First-principles data

amorphous InGaZnO4 generated with a cooling rate of 270 K/ps, O atom (bonded to 1 In, 1 Ga and 1 Zn; 2.76 Å from the defect) at an O vacancy holding two H (charge 0; as two H on metals; the missing O was bonded to 2 In, 1 Ga and 1 Zn; nearest metals Ga at 1.8 Å, In at 2.2 Å, In at 2.3 Å, Zn at 2.3 Å and In at 3.6 Å); LAK on r²SCAN geometries (remark: such values missed their lab check; a learned potential made the glass); quadrupole coupling C_Q of ¹⁷O -2.40 MHz